Within mBJ, MgZnSc4O8 [F-43m] (on the lattice of MgZnIn4O8) is found to have a computed electronic band gap of 5.01 eV. Within PBEsol, Hf2 Mg1 O5 [Cmcm] is found to have a computed electronic band gap of 4.84 eV. Within HSE06, N1 Sc1 [P63mc] (on the lattice of InN) is found to have a computed electronic band gap of 3.94 eV. In experiments on unstrained N1 Sc1 (Fm-3m), the band gap is 0.9 eV. Within LDA, Cu1 Pt1 [Amm2] is found to have a computed electronic band gap of 0.00 eV. MnP-type NiGe (-2% biaxial strain in the (010) plane) was studied in LDA, where its computed electronic band gap equals 0.00 eV. Within PBE, Al1 C2 Mg1 Ti6 [P4/mmm] is found to have a computed electronic band gap of 0.00 eV. Within HSEsol, Re1 S1 Te1 [P63mc] is found to have a computed electronic band gap of 0.00 eV. Within HSE06, Ga1 In1 N4 Sc2 [P2/m] is found to have a computed electronic band gap of 2.85 eV. Within PBE0, Bi3 K5 Sr2 [I4/mmm] (on the lattice of K5Sr2Sb3) is found to have a computed electronic band gap of 1.16 eV. Sn2S3Se [Imm2] was studied in HSE06@PBE, where its computed electronic band gap equals 1.45 eV. Within PBE+D3(BJ), As1 Li3 [P63/mmc] is found to have a computed electronic band gap of 0.71 eV. As1 B2 N1 [C2/m] (-3% biaxial strain in the (001) plane) was studied in LDA, where its computed electronic band gap equals 0.00 eV. In2O2Te [I4/mmm] (on the lattice of Bi2O2Te) was studied in LDA, where its computed electronic band gap equals 0.00 eV. Within PBE, B2 CoAl [Pm-3m] (at 3 GPa) is found to have a computed electronic band gap of 0.00 eV. In experiments on CoAl (Pm-3m) at ambient pressure, the band gap is 0 eV (metallic, no gap). An ultrathin sheet of In2 S1 Se1 (+1% biaxial strain in its plane) was studied in HSE03, where its computed electronic band gap equals 2.01 eV. Within HSE06, InScAl4N6 [P3m1] is found to have a computed electronic band gap of 2.80 eV. Within r2SCAN, corundum-type Ga2O3 (+1% uniaxial strain along [0001]) is found to have a computed electronic band gap of 3.37 eV. In experiments on unstrained Ga2O3 (α, corundum, R-3c), the band gap is 5.1 eV. In2PAs [P3m1] (-1.5% uniaxial strain along [0001]) was studied in HSE06@PBE, where its computed electronic band gap equals 0.89 eV. ZnSnO2 [P4mm] (at 4 GPa) was studied in LDA, where its computed electronic band gap equals 0.67 eV. Within PBEsol, MgAgAs-type TiPtGe is found to have a computed electronic band gap of 0.88 eV. Within HSE06@PBE, Cd1 Hg1 Mg2 Te4 [Cm] is found to have a computed electronic band gap of 1.61 eV. Within LDA, Se8 Sn3 Zr1 [P-3m1] is found to have a computed electronic band gap of 0.15 eV. Within HSE06@PBE, Mg1 O6 Si2 Zn1 [C2/c] is found to have a computed electronic band gap of 5.85 eV. Ag1 Rb5 Te3 [P-62m] (on the lattice of K5AgTe3) was studied in PBEsol, where its computed electronic band gap equals 1.13 eV.